Ba$_{3}$Sn$_{2}$ (space group #96) was studied in r2SCAN+SOC (remark: The undoped crystal's own electrons and holes change the coefficient by 10 μV/K or more up to 10¹⁹ per cm³ at 600 K and up to 10²⁰ at 900 K, and the second set's often at heavier doping and lower temperature too. Those values, of which some even have their sign reversed, hang on the gap, and on giving electrons and holes the same relaxation time. r2SCAN usually makes a gap too narrow. HSE06 gives these bands a gap of 0.71 eV), where its Seebeck coefficient at zero doping and T = 300 K equals -324 uV/K, its Seebeck coefficient at zero doping and T = 600 K equals -161 uV/K and its Seebeck coefficient at zero doping and T = 900 K equals -106 uV/K. MnPSe4 (space group C2/m) was studied in r2SCAN+rVV10, where its √⟨u_a²⟩ of Mn at 298 K equals 0.108 Å, its rms vibrational amplitude of Mn in the b direction at 298 K equals 0.078 Å, its u$_{rms}$,∥c(Mn, 298 K) equals 0.075 Å, its √⟨u_a²⟩ of P at 298 K equals 0.119 Å, its rms vibrational amplitude of P in the b direction at 298 K equals 0.085 Å and its u$_{rms}$,∥c(P, 298 K) equals 0.087 Å. clinopyroxene ZnSiO3 (space group C2/c) (at 300 K) was studied in r²SCAN, where its median v$_{g}$ (heat carriers, lowest-κ direction) equals 1.9 km/s and its median lifetime of phonons carrying heat along the worst-conducting direction equals 3.9 ps. Within r²SCAN, BaY$_{2}$Si$_{2}$O$_{7}$F$_{2}$ (space group #2) is found to have an average phonon frequency of the Ba atoms of 105 cm-1, an average phonon frequency of the Y atoms of 192 cm-1, an average phonon frequency of the Si atoms of 590 cm-1, an average phonon frequency of the O atoms of 486 cm-1 and an average phonon frequency of the F atoms of 261 cm-1.